First-principles data

With r2SCAN, we obtain for Mo58Si12B6N24 glass (remark: a learned potential made the glass) a harmonic c_V at 500 K of 0.365 kJ/(kg K) and a harmonic c_V at 600 K of 0.373 kJ/(kg K).
With r2SCAN+rVV10, we obtain for Si0.75Al0.25O0.805N0.714 glass (remark: a learned potential made the glass) a harmonic c_V at 100 K of 0.204 kJ/(kg K), a harmonic c_V at 150 K of 0.362 kJ/(kg K), a harmonic c_V at 200 K of 0.502 kJ/(kg K), a harmonic c_V at 250 K of 0.622 kJ/(kg K), a harmonic c_V at 300 K of 0.723 kJ/(kg K) and a harmonic c_V at 400 K of 0.873 kJ/(kg K).
With r2SCAN+rVV10, we obtain for (TiO2)0.649(ZrO2)0.27(Al2O3)0.081 glass (remark: a learned potential made the glass) a harmonic c_V at 100 K of 0.211 kJ/(kg K), a harmonic c_V at 150 K of 0.349 kJ/(kg K), a harmonic c_V at 200 K of 0.461 kJ/(kg K), a harmonic c_V at 250 K of 0.546 kJ/(kg K), a harmonic c_V at 300 K of 0.609 kJ/(kg K) and a harmonic c_V at 400 K of 0.691 kJ/(kg K).
Calculations on amorphous Si64N36 at 2.818 g/cm³ with r2SCAN+rVV10 (remark: a learned potential made the glass) yield a harmonic c_V at 100 K of 0.213 kJ/(kg K), a harmonic c_V at 150 K of 0.373 kJ/(kg K), a harmonic c_V at 200 K of 0.508 kJ/(kg K), a harmonic c_V at 250 K of 0.617 kJ/(kg K), a harmonic c_V at 300 K of 0.703 kJ/(kg K) and a harmonic c_V at 400 K of 0.824 kJ/(kg K).